Si(100)-(2×1), with one OH and one H on each dimer, and every OH on the same side of the row, C atom (bonded to 3 H and Ga; one of 3 alike) of intact adsorbed GaMe3, coverage 0.85 per nm² by r2SCAN+rVV10 => shortest C-H bond distance 1.09 Å, max. C-H bond distance 1.10 Å, bond distance R(C–Ga) 1.98 Å, Δz above the uppermost heavy atom of the adsorbate-free surface 1.1 Å
hydroxylated m-HfO₂(1̄11) with terminal and bridging OH coverages of 2.3 and 2.3 nm⁻², C atom (in C6H18HfN3; bonded to 3 H and N; one of 6 alike) of the adsorbed product of the step O-H* + HfCp(NMe2)3 → O-Hf(NMe2)3* + CpH, θ = 0.76 nm⁻² by r2SCAN+rVV10 (remark: the product may have lower forms) => shortest C-H bond distance 1.09 Å, max. C-H bond distance 1.10 Å, bond distance R(C–N) 1.45 Å, Δz above the uppermost heavy atom of the adsorbate-free surface 4.0 Å
α-cristobalite SiO2(101) with 4.9 single silanols per nm², C atom (in C8H26N4Zr; bonded to 3 H and N; one of 8 alike) of reacted Zr(NMe2)4 (turned into C8H26N4Zr (with H2 from the slab, on O)), coverage 0.61 per nm² by r2SCAN+rVV10 (remark: other products may be lower) => shortest C-H bond distance 1.09 Å, max. C-H bond distance 1.10 Å, bond distance R(C–N) 1.45 Å, Δz above the uppermost heavy atom of the adsorbate-free surface 2.8 Å
clean Ru(0001), C atom (bonded to 2 H and 2 C; one of 2 alike) of intact adsorbed Ru(EtCp)2, θ = 0.99 nm⁻² by r2SCAN+rVV10 (remark: at best metastable, as a reacted form is lower) => shortest C-H bond distance 1.09 Å, max. C-H bond distance 1.11 Å, shortest C–C bond 1.49 Å, largest bonded C–C distance 1.52 Å, Δz above the uppermost heavy atom of the adsorbate-free surface 3.4 Å
bare Mo(110), C atom (bonded to 3 H and C) of intact adsorbed EtCOOH, coverage 0.89 per nm² by r2SCAN+rVV10 => shortest C-H bond distance 1.09 Å, max. C-H bond distance 1.10 Å, d(C–C) 1.52 Å, Δz above the uppermost heavy atom of the adsorbate-free surface 3.4 Å
bare a-InGaZnO₄, C atom (in C2H6Ga; bonded to 3 H and Ga; C-Ga 1.97 Å) of reacted GaMe3 (split into C2H6Ga (on O) and CH3 (on Ga)), θ = 0.86 nm⁻² by r2SCAN+rVV10 (remark: one small patch, and a learned potential made the glass; other products may be lower) => shortest C-H bond distance 1.09 Å, max. C-H bond distance 1.10 Å, Δz above the uppermost heavy atom of the adsorbate-free surface 0.7 Å